Computed values

Task: estimate the BEEF-vdW result for the LaCu2SnSb (110) surface (P4/nmm) (thickness t = 8.8 Å) (remark: doubtful: it includes the strain energy of another functional's geometry).
Answer: surface energy 0.79 J/m²

Q: What does HSE06 hybrid DFT give for Fe substituting for Nb (Fe_Nb) (4-fold site) in Nb3Si2 (P4/mbm) (doped with 8.33% iron)?
A: The density of states within about 0.4 eV of the Fermi level is 0.364 states/eV per atom, the spin polarisation near the Fermi level is -16.63 %, the net spin moment of the cell is 3.143 μB and the largest spin moment on one atom is 3.317 μB.

Q: What does HSE12 give for the ullmannite-type IrSbSe (001) surface (thickness t = 12.4 Å)?
A: The calculated band gap is 1.11 eV.

Task: estimate the GGA-PBEsol result for the (110) surface of TiAuAl (I4mm) (6.2 Å film).
Answer: density of states within about 0.2 eV of the Fermi level 0.965 states/eV per atom

Q: What does r2SCAN+D3(BJ) give for the (010) surface of Pd4Au3Sn2 (C2/m) (6.2 Å film) (remark: doubtful: it includes the strain energy of another functional's geometry)?
A: The surface energy is 1.49 J/m².

Task: estimate the DFT-LDA result for Te substituting for Se (8-fold site) in CmSe2 (P4/nmm) (1 in 16) (remark: doubtful: it includes the strain energy of another functional's geometry).
Answer: substitution energy 0.62 eV

Task: estimate the PET-OMAD-S (machine-learned potential) result for the CaPb (110) surface (P4/mmm) (thickness t = 5.0 Å).
Answer: surface energy 0.41 J/m²

Task: estimate the r2SCAN meta-GGA result for the Ir2NiCu2Al5 (010) surface (Amm2) (thickness t = 6.3 Å).
Answer: density of states within about 0.2 eV of the Fermi level 0.289 states/eV per atom

Task: estimate the r2SCAN meta-GGA result for Ge substituting for Sn in HgSnSe (P3m1) (1 in 9).
Answer: calculated gap between filled and empty levels 0.000 eV

Q: What does PET-MAD-S 1.6 (machine-learned potential) give for the (111) surface of Rb2TaCl6 (Fm-3m) (11.5 Å film)?
A: The surface energy is 0.09 J/m².

Q: What does r2SCAN meta-GGA give for a neutral S vacancy (V_S) (site 4 of 7) in ordered Mg0.25Zn0.75S0.875Se0.125 (Cm) (32 atoms per supercell)?
A: The calculated widest gap near the Fermi level is 2.261 eV and the calculated gap between filled and empty levels is 2.261 eV.

Q: What does r2SCAN meta-GGA give for the LaPdNiGe2 (100) surface (P4/nmm) (thickness t = 8.4 Å)?
A: The density of states within about 0.2 eV of the Fermi level is 0.449 states/eV per atom.